N vacancy near the interface of Si3N4 on the polar faces of Al0.25Ga0.75N, 5.3 Å into the amorphous Si3N4 from interface 2, the N face, (000-1), of Al0.25Ga0.75N against Si3N4, at a site bonded to 3 Si by HISS (remark: one site in one model; includes a wider rearrangement of the stack; not converged with the cell's size; the same calculation in HSE06 missed its lab check) => transition level above valence band of Al0.25Ga0.75N (+3/+1) 2.37 eV
missing O atom near the interface of an Al2O3 film on Al0.25Ga0.75N(0001), 1.1 Å into the amorphous Al2O3 from interface 2, the N face, (000-1), of Al0.25Ga0.75N against Al2O3, at a site bonded to 3 Al by HISS (remark: one site in one model; one charge is only metastable; the glass itself may hold the carrier; the defect moves or rebonds away from this site; not converged with the cell's size; the same calculation in HSE06 missed its lab check) => transition level above valence band of Al0.25Ga0.75N (-1/-2) 4.86 eV